Calculated properties

formula & symmetry & functional & closest Cu–Cl contact distance [Å] & closest Zn–Cl contact distance [Å] \\
\hline
Cl4CuZn & No. 2 & r²SCAN+rVV10 & 2.29 & 2.37 \\